Calculations on Sc₂Fe₃Al in #194 with GGA-PBEsol yield a maximum spin polarization of the phonon-limited current over all directions of 0.00 %, an absolute value of the average spin polarisation of the phonon-limited current of 0.00 % and a smallest principal value of the phonon-limited resistivity tensor at 300 K of 106.09 micro-ohm cm.